DFT results

At the optB88-vdW level, cubic Co₃NiSi₈ (space group Pm3̄m) (+4.5% isotropic strain within the (110) plane) shows a mean density of states in a window of roughly ±0.4 eV centred on EF of 0.333 states/eV per atom, an energy relative to the unstrained structure of 37.27 meV/atom and an average in-plane normal stress (+ tensile, − compressive) of 8.452 GPa.
At the r2SCAN+rVV10 level, monoclinic Sr₂Ni₂In₃Sn₃ (space group C2) shows a mean density of states in a window of roughly ±0.4 eV centred on EF of 0.400 states/eV per atom and an enthalpy of mixing ΔH_mix from the I4mm end members SrNiSn₃ and SrNiIn₃ of -18.70 meV/atom.
According to r2SCAN+rVV10, monoclinic Mg₄PtAu₃Ga₂ (space group C2) has a mean density of states in a window of roughly ±0.4 eV centred on EF of 0.310 states/eV per atom.
According to DFT-HSE06, monoclinic Sc₃HfZr₂Ir₆ (space group C2/m) has a mean density of states in a window of roughly ±0.4 eV centred on EF of 0.340 states/eV per atom and an enthalpy of mixing ΔH_mix from the Cmmm end members ScHfIr₂ and ScZrIr₂ of -0.018 meV/atom.
According to DFT-r2SCAN, Ta5NbN6 (space group Imm2) has a mean density of states in a window of roughly ±0.4 eV centred on EF of 0.112 states/eV per atom.
At the r2SCAN+rVV10 level, monoclinic cupric selenide (CuSe) (space group C2/m) shows a mean density of states in a window of roughly ±0.4 eV centred on EF of 0.389 states/eV per atom and a highest Gamma-point phonon wavenumber of the calculated cell of 250.4 cm⁻¹.
According to DFT-PBEsol, tetragonal YScSb (space group P4/nmm) has a mean density of states in a window of roughly ±0.4 eV centred on EF of 0.864 states/eV per atom.
According to DFT-r2SCAN, Ca10CuAg (space group I4/mmm) (+2.4% biaxial strain in the (110) plane, other dimensions held) has a mean density of states in a window of roughly ±0.4 eV centred on EF of 0.986 states/eV per atom, an energy relative to the unstrained structure of 6.793 meV/atom and an average in-plane normal stress (+ tensile, − compressive) of 1.173 GPa.
At the HSEsol level, rhombohedral Sn₄As₇N (space group R3) shows a mean density of states in a window of roughly ±0.4 eV centred on EF of 0.222 states/eV per atom.
At the DFT (LDA) level, Ag4SiGeS6 (space group Cm) shows a mean density of states in a window of roughly ±0.4 eV centred on EF of 0.117 states/eV per atom and an enthalpy of mixing ΔH_mix from the Imm2 end members Ag₂GeS₃ and Ag₂SiS₃ of 0.482 meV/atom.
At the WC level, orthorhombic Y₂Co₂Ga (space group Immm) shows a mean density of states in a window of roughly ±0.4 eV centred on EF of 0.911 states/eV per atom.
At the DFT-r2SCAN level, MoAu5 (space group P2/m) shows a mean density of states in a window of roughly ±0.4 eV centred on EF of 0.488 states/eV per atom, a DOS spin polarization near EF of 6.16 %, a highest Gamma-point phonon wavenumber of the calculated cell of 167.8 cm⁻¹ and a largest on-site spin moment of 2.591 μB.
According to WC, orthorhombic TaVNi₆ (space group Cmmm) has a mean density of states in a window of roughly ±0.4 eV centred on EF of 0.664 states/eV per atom.
According to DFT-PBEsol, orthorhombic BaNiGe (space group Pnma) has a mean density of states in a window of roughly ±0.4 eV centred on EF of 0.600 states/eV per atom.
At the DFT-r2SCAN level, Ti2Mo2S5Se3 (space group P3m1) (+1.12% shear strain between [11-20] and [1-100]) shows a mean density of states in a window of roughly ±0.4 eV centred on EF of 0.243 states/eV per atom.
According to rev-vdW-DF2, monoclinic Hf₂ZrSe₅Te (space group Cm) has a mean density of states in a window of roughly ±0.4 eV centred on EF of 0.162 states/eV per atom.
According to optB88-vdW, NaAgFeBr4 (space group P2/m) has a mean density of states in a window of roughly ±0.4 eV centred on EF of 0.423 states/eV per atom, a DOS spin polarization near EF of -99.97 %, a largest on-site spin moment of 3.516 μB and an enthalpy of mixing ΔH_mix from the Cmmm end members Ag₂FeBr₄ and Na₂FeBr₄ of 8.736 meV/atom.
According to HISS+SOC, 312 MAX phase Ti₃C₂Ge (-0.8% isotropic strain within the (0001) plane) has a mean density of states in a window of roughly ±0.4 eV centred on EF of 0.249 states/eV per atom.
According to DFT-HSE06, BaMnNiSb2 (space group F222) (remark: doubtful: it relaxed to a cell whose proportions differ from the given one's by over 8%) has a mean density of states in a window of roughly ±0.4 eV centred on EF of 0.211 states/eV per atom, a DOS spin polarization near EF of 84.45 % and a largest on-site spin moment of 4.379 μB.
At the WC level, tetragonal Pt₈B₃C (space group P4/mmm) shows a mean density of states in a window of roughly ±0.4 eV centred on EF of 0.333 states/eV per atom.
According to r2SCAN+SOC, rhombohedral MoAl₅ (space group R3̄c) has a mean density of states in a window of roughly ±0.4 eV centred on EF of 0.258 states/eV per atom.
According to DFT-r2SCAN, monoclinic Ag₄AuSn (space group C2) has a mean density of states in a window of roughly ±0.4 eV centred on EF of 0.252 states/eV per atom.
According to HSEsol, tetragonal Zr₂Pd₃Ag (space group P4mm) has a mean density of states in a window of roughly ±0.4 eV centred on EF of 0.311 states/eV per atom.
At the DFT-PBEsol level, tetragonal RuCo₂NiSi₈ (space group P4/mmm) (+2% isotropic strain within the (001) plane) shows a mean density of states in a window of roughly ±0.4 eV centred on EF of 0.380 states/eV per atom and an average in-plane normal stress (+ tensile, − compressive) of 2.375 GPa.
At the rev-vdW-DF2 level, Mg2RhAl3 (space group R-3m) shows a mean density of states in a window of roughly ±0.4 eV centred on EF of 0.348 states/eV per atom.
At the DFT-PBEsol level, YLu3Co4 (space group Cm) shows a mean density of states in a window of roughly ±0.4 eV centred on EF of 1.102 states/eV per atom, a GH of 37.62 GPa, a Hill Young's modulus EH of 98.66 GPa, a highest Gamma-point phonon wavenumber of the calculated cell of 276.4 cm⁻¹, an enthalpy of mixing ΔH_mix from the Cmcm end members YCo and LuCo of 2.694 meV/atom and a ν_VRH of 0.311.
According to SG4, triclinic WTiZrSnS₈ (space group P1̄) has a mean density of states in a window of roughly ±0.4 eV centred on EF of 0.354 states/eV per atom.
According to HSEsol, CSi3 (space group Pmmn) has a mean density of states in a window of roughly ±0.4 eV centred on EF of 0.041 states/eV per atom and a highest Gamma-point phonon wavenumber of the calculated cell of 834.5 cm⁻¹.
At the r2SCAN+D3(BJ)-ATM level, tetragonal Zr₄Ta₄ZnAu₃ (space group I4mm) shows a mean density of states in a window of roughly ±0.4 eV centred on EF of 0.791 states/eV per atom.
At the DFT-PBEsol level, orthorhombic LaZnP (space group Cmcm) shows a mean density of states in a window of roughly ±0.4 eV centred on EF of 0.376 states/eV per atom and a highest Gamma-point phonon wavenumber of the calculated cell of 340.7 cm⁻¹.
According to DFT-PBEsol, tetragonal CaY₂Zn₂Au (space group I4mm) has a mean density of states in a window of roughly ±0.4 eV centred on EF of 0.704 states/eV per atom, a GH of 31.02 GPa, a Hill Young's modulus EH of 79.58 GPa, a C11 of 108.7 GPa, a C12 of 29.83 GPa and a C13 of 45.37 GPa.
According to DFT-PBEsol, rhombohedral GaSb₆P₂As₅ (space group R3m) has a mean density of states in a window of roughly ±0.4 eV centred on EF of 0.275 states/eV per atom.